Computed values

IrMn3N (P-4m2), under uniaxial strain of -1.6% in the [100] direction / PBE / DOS within ~0.4 eV of E_F: 0.647 states/eV per atom / max. atomic spin moment m_s: 2.710 μ_B / E(ε) − E(0): 3.082 meV atom⁻¹ / uniaxial stress (+ tensile, − compressive): -5.210 GPa
PbSi3Ge4 (Amm2) / SevenNet-0 (machine-learned potential) / B_0: 50 GPa
Cr2CaBaO6 (P4/mmm) / PBE (remark: not the ground state) / magnetization M: 0.40 Bohr magnetons per atom
SnHfPb2O6 (R3m) / PBE / heat of formation: -2.00 eV/atom
fluorite-type CuAl2 / r2SCAN / lowest zone-centre optic mode frequency (negative when imaginary): 268.7 cm-1
In6Sn (C2/m), +1.5% biaxial strain in the (001) plane, other dimensions held / SCAN (remark: doubtful: the k-mesh, or the interpolation on it, may be too coarse) / DOS within ~0.2 eV of E_F: 0.422 states/eV per atom
Ga8Mn4La (I4/mmm) / PET-OMat-S (machine-learned potential) / mean atomic volume: 16.1 Å³ per atom
Al3RhRu4Ti2 (P4mm) / PBEsol / mean atomic volume: 13.6 Å³ per atom
Ni3CoHf2Si4 (C222), under uniaxial strain of -2% in the [100] direction / PBEsol / magnetization M: 0.06 Bohr magnetons per atom
MoReP2Cl2 (Cm), -4.5% biaxial strain in the (100) plane, other dimensions held / LDA / DOS within ~0.2 eV of E_F: 0.457 states/eV per atom
LuLaRu6Si4 (P6/mmm), -2% biaxial strain in the (0001) plane / PET-OMAD-S (machine-learned potential) / E(ε) − E(0): 8.472 meV atom⁻¹ / average in-plane stress (tensile positive): -4.540 GPa
W2Ta3C5 (Immm), ε_biax = +0.5% in the (001) plane / PBE / DOS within ~0.2 eV of E_F: 0.404 states/eV per atom / E(ε) − E(0): 1.161 meV atom⁻¹ / average in-plane stress (tensile positive): 3.243 GPa